## Ni [Fm-3m], (110) facet, 11.0 Å film
DFT (PBEsol) results
density of states within about 0.2 eV of the Fermi level: 1.814 states/eV per atom
spin polarisation near the Fermi level: -79.28 %
largest spin moment on one atom: 0.779 μB

## NiBrI [R3m], neutral H in an interstitial position (H_i), 24-atom cell
PBE+D3(BJ) results
largest shift of a host atom: 0.439 Å

## Bi5SbTe9 [Cm], nanosheet, 2 layers
r2SCAN+D3(BJ) results
remark: doubtful
ionization energy: 5.18 eV

## SnPb2S3 [Immm], (010) facet, 8.8 Å film
DFT (r2SCAN) results
electron affinity: 3.38 eV